Computed values

Within ωB97M-V//r2SCAN+rVV10, the reaction Mo(NtBu)2(NMe2)* + H2 → MoH(NtBu)2* + HNMe2 on amorphous SiO2 with 4.1 OH per nm², carrying the product of O-H* + Mo(NtBu)2(NMe2)2 → O-Mo(NtBu)2(NMe2)* + HNMe2 (1.45 nm² cell) (remark: not checked against measurements; one patch of a glass that a learned potential made; the slab has a lower form) is found to have a ΔE‡ (from the adsorbed state) of 1.34 eV, an apparent activation energy relative to the separated reactants of 1.26 eV, a final-state energy with products adsorbed, relative to reactants at infinite separation of -0.44 eV, a ΔE, separated reactants → separated products of 0.62 eV and an energy cost of desorbing the volatile by-product of 1.06 eV.
Within RPBE//r2SCAN+rVV10, the reaction Si3H8(g) → Si3H7* + H* (dissociative adsorption) at the two atoms of one dimer (bare Si and bare Si) on otherwise H-terminated Si(001)-(2×1) (2.36 nm² surface cell) (remark: r2SCAN+rVV10 missed its lab check on barriers) is found to have a transition-state energy above the adsorbed reactants of 0.19 eV, an energy of the transition state with respect to the infinitely separated reactants of 0.39 eV, an activation barrier for the reverse reaction of 1.93 eV and an overall E_a (max. rise from any state to a later state) of 0.39 eV.